Simulation summary

| Crystal | Symmetry | Functional | Remark | Enthalpy of mixing ΔH$_{mix}$ from the Cmmm end members Ta$_5$Ge and Ta$_5$Si [meV atom⁻¹] |
|---|---|---|---|---|
| Ta$_{10}$SiGe | C2/m, monoclinic | DFT (r2SCAN) | doubtful | 0.896 |